Task: estimate the r2SCAN+rVV10 result for C₄H₁₀CaN₂O₅ (space group P1̄).
Answer: occupation n_1s per H atom 0.5 and centroid of the occupied H 1s PDOS (E_VBM = 0) -5.46 eV

Task: estimate the r²SCAN result for Y4AlSb (space group F-43m).
Answer: occupation n_5p per Sb atom 3.8 and centre of gravity of the occupied Sb 5p states with respect to the Fermi energy -3.12 eV

Task: estimate the r²SCAN result for intermetallic Ag₆Au₂Zn (space group C2/m).
Answer: occupation n_4d per Ag atom 9.9, centre of gravity of the occupied Ag 4d states with respect to the Fermi energy -4.74 eV, occupation n_5d per Au atom 9.8, centre of gravity of the occupied Au 5d states with respect to the Fermi energy -4.59 eV, occupation n_3d per Zn atom 10 and centre of gravity of the occupied Zn 3d states with respect to the Fermi energy -7.78 eV

Q: What does r²SCAN give for intermetallic Sc₂ZrPd₅ (space group Pbam)?
A: The occupation n_3d per Sc atom is 1.7, the centre of gravity of the occupied Sc 3d states with respect to the Fermi energy is -2.63 eV, the occupation n_4d per Zr atom is 2.9, the centre of gravity of the occupied Zr 4d states with respect to the Fermi energy is -2.81 eV, the occupation n_4d per Pd atom is 9.3 and the centre of gravity of the occupied Pd 4d states with respect to the Fermi energy is -3.52 eV.

Task: estimate the r²SCAN result for Ru₅Zr₂Si₂Sb (space group P4/mbm).
Answer: occupation n_4d per Zr atom 2.8, centre of gravity of the occupied Zr 4d states with respect to the Fermi energy -2.92 eV, occupation n_4d per Ru atom 7.5, centre of gravity of the occupied Ru 4d states with respect to the Fermi energy -2.89 eV, occupation n_3p per Si atom 2.7 and centre of gravity of the occupied Si 3p states with respect to the Fermi energy -4.73 eV

Q: What does r²SCAN give for platinum indium germanide (Pt₂InGe) (space group Pbcm)?
A: The occupation n_4s per Ge atom is 1.5, the centre of gravity of the occupied Ge 4s states with respect to the Fermi energy is -9.27 eV, the occupation n_4p per Ge atom is 2.6 and the centre of gravity of the occupied Ge 4p states with respect to the Fermi energy is -4.45 eV.

Q: What does r²SCAN give for copper zinc manganese sulfide (CuZn₂MnS₄) (space group I4̄2m)?
A: The occupation n_3d per Cu atom is 9.6, the centre of gravity of the occupied Cu 3d states with respect to the Fermi energy is -2.12 eV, the occupation n_3d per Zn atom is 10, the centre of gravity of the occupied Zn 3d states with respect to the Fermi energy is -6.75 eV, the occupation n_3d per Mn atom is 5.3 and the centre of gravity of the occupied Mn 3d states with respect to the Fermi energy is -2.87 eV.

Task: estimate the r²SCAN result for Pd₂Co₂ZrHf₂As₄ (space group Pm).
Answer: occupation n_4d per Pd atom 9.2, centre of gravity of the occupied Pd 4d states with respect to the Fermi energy -3.60 eV, occupation n_4s per As atom 1.5, centre of gravity of the occupied As 4s states with respect to the Fermi energy -12.20 eV, occupation n_4p per As atom 3.7 and centre of gravity of the occupied As 4p states with respect to the Fermi energy -4.33 eV

Task: estimate the r²SCAN result for LaRh4O8 (space group R-3m).
Answer: occupation n_5d per La atom 1.1, centre of gravity of the occupied La 5d states with respect to the Fermi energy -4.74 eV, occupation n_4f per La atom 0.3, centre of gravity of the occupied La 4f states with respect to the Fermi energy -3.12 eV, occupation n_4d per Rh atom 7.2 and centre of gravity of the occupied Rh 4d states with respect to the Fermi energy -2.78 eV

Task: estimate the r²SCAN result for nickel bismuth antimonide (Ni₄BiSb₁₂) (space group Im3̄).
Answer: occupation n_3d per Ni atom 8.9, centre of gravity of the occupied Ni 3d states with respect to the Fermi energy -2.56 eV, occupation n_6s per Bi atom 1.9, centre of gravity of the occupied Bi 6s states with respect to the Fermi energy -10.89 eV, occupation n_6p per Bi atom 3.0 and centre of gravity of the occupied Bi 6p states with respect to the Fermi energy -2.74 eV

Q: What does r2SCAN+rVV10 give for thallium lanthanum scandium telluride (Tl₃LaSc₂Te₆) (space group C2/m)?
A: The occupation n_3d per Sc atom is 1.6, the centroid of the occupied Sc 3d PDOS (E_VBM = 0) is -2.69 eV, the occupation n_5s per Te atom is 1.7, the centroid of the occupied Te 5s PDOS (E_VBM = 0) is -11.29 eV, the occupation n_5p per Te atom is 4.5 and the centroid of the occupied Te 5p PDOS (E_VBM = 0) is -2.79 eV.

Task: estimate the r2SCAN+rVV10 result for intermetallic PdSnBi (space group F4̄3m).
Answer: occupation n_4d per Pd atom 9.3, centre of gravity of the occupied Pd 4d states with respect to the Fermi energy -3.40 eV, occupation n_5s per Sn atom 1.6, centre of gravity of the occupied Sn 5s states with respect to the Fermi energy -6.95 eV, occupation n_5p per Sn atom 2.4 and centre of gravity of the occupied Sn 5p states with respect to the Fermi energy -3.11 eV

Task: estimate the r²SCAN result for Ni7SnAs2 (space group I4/mmm).
Answer: occupation n_4s per As atom 1.6, centre of gravity of the occupied As 4s states with respect to the Fermi energy -12.91 eV, occupation n_4p per As atom 3.9 and centre of gravity of the occupied As 4p states with respect to the Fermi energy -5.35 eV

Q: What does r2SCAN+rVV10 give for CsHBr2 (space group I4/mcm)?
A: The occupation n_5p per Cs atom is 6.0, the centroid of the occupied Cs 5p PDOS (E_VBM = 0) is -6.30 eV, the occupation n_1s per H atom is 0.6, the centroid of the occupied H 1s PDOS (E_VBM = 0) is -4.34 eV, the occupation n_4p per Br atom is 5.5 and the centroid of the occupied Br 4p PDOS (E_VBM = 0) is -0.80 eV.

Q: What does r²SCAN give for intermetallic Sc₅In₄Al (space group P4/mmm)?
A: The occupation n_3p per Al atom is 2.5 and the centre of gravity of the occupied Al 3p states with respect to the Fermi energy is -2.44 eV.

Task: estimate the r²SCAN result for intermetallic NbPd₅Cu₂ (space group I4/mmm).
Answer: occupation n_4d per Nb atom 3.9, centre of gravity of the occupied Nb 4d states with respect to the Fermi energy -3.38 eV, occupation n_4d per Pd atom 9.3, centre of gravity of the occupied Pd 4d states with respect to the Fermi energy -3.41 eV, occupation n_3d per Cu atom 9.8 and centre of gravity of the occupied Cu 3d states with respect to the Fermi energy -2.32 eV

Task: estimate the r²SCAN result for intermetallic Sc₅PtCu₂ (space group I4/mcm).
Answer: occupation n_3d per Sc atom 1.9, centre of gravity of the occupied Sc 3d states with respect to the Fermi energy -1.68 eV, occupation n_5d per Pt atom 9.0, centre of gravity of the occupied Pt 5d states with respect to the Fermi energy -3.98 eV, occupation n_3d per Cu atom 9.7 and centre of gravity of the occupied Cu 3d states with respect to the Fermi energy -3.57 eV

Task: estimate the r²SCAN result for intermetallic Ni₇Ga (space group P6̄m2).
Answer: occupation n_3d per Ni atom 8.8, centre of gravity of the occupied Ni 3d states with respect to the Fermi energy -2.20 eV, occupation n_4s per Ga atom 1.3, centre of gravity of the occupied Ga 4s states with respect to the Fermi energy -7.89 eV, occupation n_4p per Ga atom 2.7 and centre of gravity of the occupied Ga 4p states with respect to the Fermi energy -4.47 eV

Task: estimate the r²SCAN result for Ir2SnSb (space group Pmc21).
Answer: occupation n_5d per Ir atom 8.2, centre of gravity of the occupied Ir 5d states with respect to the Fermi energy -2.84 eV, occupation n_5s per Sn atom 1.4, centre of gravity of the occupied Sn 5s states with respect to the Fermi energy -8.07 eV, occupation n_5p per Sn atom 2.6 and centre of gravity of the occupied Sn 5p states with respect to the Fermi energy -3.98 eV

Task: estimate the r²SCAN result for La2FeCoGe2C (space group Cm).
Answer: occupation n_5d per La atom 2.1, occupation n_4f per La atom 0.2, centre of gravity of the occupied La 4f states with respect to the Fermi energy -1.96 eV, occupation n_3d per Fe atom 6.7, centre of gravity of the occupied Fe 3d states with respect to the Fermi energy -2.55 eV and occupation n_3d per Co atom 7.8

Q: What does r²SCAN give for SrMgPt2Ga4 (space group Amm2)?
A: The occupation n_5d per Pt atom is 9.1, the centre of gravity of the occupied Pt 5d states with respect to the Fermi energy is -3.75 eV, the occupation n_4s per Ga atom is 1.3, the centre of gravity of the occupied Ga 4s states with respect to the Fermi energy is -6.42 eV, the occupation n_4p per Ga atom is 2.3 and the centre of gravity of the occupied Ga 4p states with respect to the Fermi energy is -3.26 eV.

Task: estimate the r2SCAN+rVV10 result for HfSeS (space group P3m1).
Answer: occupation n_5d per Hf atom 2.6, occupation n_4p per Se atom 4.5, centroid of the occupied Se 4p PDOS (E_VBM = 0) -2.31 eV, occupation n_3p per S atom 4.6 and centroid of the occupied S 3p PDOS (E_VBM = 0) -3.01 eV

Task: estimate the r²SCAN result for Ru₂YGeP (space group I4mm).
Answer: occupation n_4p per Ge atom 2.8, centre of gravity of the occupied Ge 4p states with respect to the Fermi energy -3.98 eV, occupation n_3p per P atom 3.4 and centre of gravity of the occupied P 3p states with respect to the Fermi energy -5.10 eV

Q: What does r²SCAN give for rubidium sodium ruthenium fluoride (Rb₂NaRuF₆) (space group Fm3̄m)?
A: The occupation n_4p per Rb atom is 6.0, the centroid of the occupied Rb 4p PDOS (E_VBM = 0) is -10.50 eV, the occupation n_4d per Ru atom is 6.1, the centroid of the occupied Ru 4d PDOS (E_VBM = 0) is -2.37 eV, the occupation n_2p per F atom is 5.7 and the centroid of the occupied F 2p PDOS (E_VBM = 0) is -5.15 eV.